Task: estimate the r²SCAN result for the (101) SrAu2Al5 surface in Immm.
Answer: work function 3.62 eV

Q: What does HSE06 give for K2NdBr5 in Pnma (remark: 4f levels left out)?
A: The computed least direct gap is 5.17 eV.

Q: What does r²SCAN give for Y5HfN6 in C2/m?
A: The bulk modulus is 186 GPa.

Task: estimate the r²SCAN result for Y8MnSc23O48 in P1.
Answer: volume 12.6 Å³ per atom

Task: estimate the r2SCAN+rVV10 result for the (041) HfGeTe4 surface in Cmc21.
Answer: surface energy 0.27 J/m²

Task: estimate the r2SCAN+U+rVV10 result for Rb2LiMoCl6 in Fm-3m.
Answer: net magnetic moment 0.00 μB per atom

Q: What does r²SCAN give for the (100) ordered Ba0.25Sr0.75O surface in Pm-3m?
A: The surface energy is 0.49 J/m².

Task: estimate the r2SCAN+rVV10 result for TaWS4 in Pmmn.
Answer: net magnetic moment 0.00 μB per atom

Q: What does r²SCAN give for Gd5Pt2Sb in I4/mcm?
A: The net magnetic moment is 4.84 μB per atom.

Q: What does r²SCAN give for the (11-3) Ti2NbC surface in C2/m?
A: The surface energy is 2.10 J/m².

Task: estimate the the study of adsorption in HSE06 (starting from r2SCAN's structures) result for the (110) L21 Ni2TiGa surface.
Answer: adsorption energy of H by HSE06 -0.97 eV, adsorption energy of N by HSE06 -1.94 eV and adsorption energy of H less that of N by HSE06 0.96 eV

Experimentally, GaAs (cubic, F-43m) has a band gap of 1.4 eV (298 K).
Task: estimate the HSE06 result for GaAs in I4/mmm.
Answer: computed band gap 0.00 eV